Cd_In in ScZr9In2 (P4/mmm) (1 in 8) was studied in PET-OMat-S (machine-learned potential), where its substitution energy equals 0.59 eV.

Within r2SCAN, Hf_Zr (site 1 of 2) in ZrCuGa (P-6m2) (1 in 12) is found to have a substitution energy of 0.15 eV.

Au_Ru in MgRu2Ge2 (P4/mbm) (1 in 12) was studied in r2SCAN, where its substitution energy equals 1.44 eV.

Within PBEsol, Ge_As in Pt5NiAs (Pmmm) (1 in 4) is found to have a substitution energy of -0.45 eV.

Within LDA, Ge_As in ordered GaP0.75As0.25 (P222_1) (1 in 4) (remark: doubtful: it includes the strain energy of another functional's geometry) is found to have a substitution energy of 1.25 eV.

Within HSE06, Ga_In (site 1 of 6) in AgIn6Au5Sn3 (P1) (1 in 12) is found to have a substitution energy of 0.22 eV.

Within r2SCAN+D3(BJ), Cl_Se (site 6 of 6) in TaW3Se6Te2 (P3m1) (1 in 18) is found to have a substitution energy of 1.02 eV.

Pb substituting for Mo in Zn2Mo3O8 (P63mc) (1 in 6) was studied in PBEsol (remark: doubtful: the cells may differ in a second way, such as a distortion that only some of them made, so their differences needn't come from the stated change), where its substitution energy equals 5.05 eV.

Pt_Pd in SrPd4Al8 (C2/m) (1 in 8) was studied in OFR2 (remark: doubtful: it includes the strain energy of another functional's geometry), where its substitution energy equals -0.46 eV.

Within optPBE-vdW, Ti_Hf in Co2HfSi2 (I4/mmm) (1 in 5) (remark: doubtful: it includes the strain energy of another functional's geometry) is found to have a substitution energy of 0.66 eV.

Within PBEsol, Ge_Bi in Ca4BiTe2I (I4/mmm) (1 in 4) (remark: doubtful) is found to have a substitution energy of 1.51 eV.

Within r2SCAN+D3(BJ)-ATM, Bi_Te (site 2 of 4) in HfTiSe2Te2 (P3m1) (1 in 12) is found to have a substitution energy of 1.36 eV.